| crystal | case | method | Bader charge on C in the ground state [e] | range of initial-state C 1s core-level shifts among like atoms (max − min) [eV] |
|---|---|---|---|---|
| clean Cu(100) surface | C atom (bonded to 3 H and Si; one of 3 alike) of intact adsorbed SiMe3Cl, coverage 0.99 per nm² | r²SCAN on r²SCAN+rVV10 geometries | -0.77 | 0.15 |